Simulation summary

* GaAl7N8 in Cm, monoclinic: HSE06 theoretical fundamental gap including spin–orbit effects 5.24 eV, mass per unit volume 3.66 g/cm3, E_hull (compound itself excluded from the hull) 3 meV per atom
* YBiAl2O6(11-20) slab in R3, rhombohedral: r²SCAN γ_surf 1.44 J/m^2
* NaLiMo2O2Br2F8 in P-1, triclinic: r2SCAN+rVV10 net spin moment 0.00 Bohr magnetons per atom
* Hg2In4Sn3 in I4/mmm, tetragonal: r²SCAN formation energy per atom 0.10 eV atom⁻¹
* MgCu2Si2(102) slab in I4/mmm, tetragonal: PBEsol work function 4.28 eV
* FeGa2N3 in I-4m2, tetragonal: r²SCAN volume per atom 11.3 Å³/atom
* HfTiCuGa2Al3 in Pmm2, orthorhombic, spin-orbit: if heavy: the Boltzmann equation for a metal (on r2SCAN's electron-phonon coupling, with PBEsol's spin-orbit correction) ρph(300 K) from r2SCAN with any SOC correction 9.99 μΩ-cm, ρph(300 K) along the best-conducting direction (r2SCAN, SOC-corrected where applicable) 7.58 μΩ-cm, maximum-to-minimum directional resistivity ratio from r2SCAN with any spin-orbit coupling correction 1.92, r2SCAN electron mean free path at room temperature, including any spin-orbit correction 16.0 nm, Drude relaxation time at room temperature (r2SCAN, with any spin-orbit correction) 20.1 fs, electrical resistivity of a square nanowire 8 nm wide at room temperature (r2SCAN, with any SOC correction) 19.4 μΩ-cm
* Li4Pd2GeTe in P-4m2: r2SCAN+rVV10 red-green coordinate a* minus yellow-blue coordinate b* -2.0
* LiScAu(110) slab in Cmcm, orthorhombic: r2SCAN+rVV10 γ_surf 1.12 J/m^2
* AlSi3C3N in P3m1, trigonal: MPB, on r2SCAN with the gap of HSE06 shortest anomalous-dispersion wavelength λ_min of a waveguide 507 nm
* MnP-type PtGe in Pnma, orthorhombic: r²SCAN pressure coefficient of the highest zone-center phonon frequency 1.96 cm⁻¹ per GPa, mode Grüneisen parameter γi for the highest zone-centre optical mode 1.25, dω/dP of the highest Raman-active mode 1.96 cm⁻¹ per GPa, minimum Grüneisen parameter of zone-center modes above 50 cm⁻¹ 1.25, bulk modulus K under hydrostatic loading 161 GPa, ω_max(Γ) without LO-TO splitting 252 cm^-1
* Zr4NbGe2Si in I4/mcm, tetragonal: PBEsol net spin moment 0.00 Bohr magnetons per atom
* ScPtAs in F-43m: r2SCAN, with independent particles film extinction coefficient at 365 nm 2.32, Re(ñ) of the film at 365 nm 2.98
* chalcopyrite MgSnSb2, temperature: 600, bands: hse06, carriers: electrons, doping: 19: r2SCAN's bands fitted to HSE06's (with spin-orbit coupling) band-gap energy of the bands employed, from HSE06 with spin-orbit coupling (SOC) 0.85 eV
* ZnMn3O4 in I-42m, tetragonal: r2SCAN+U volume per atom 12.9 Å³/atom
* chalcopyrite InGaP2, temperature: 300: r2SCAN+rVV10 c-axis lattice thermal conductivity at room temperature from the Boltzmann transport equation with r2SCAN 37.66 W/m-K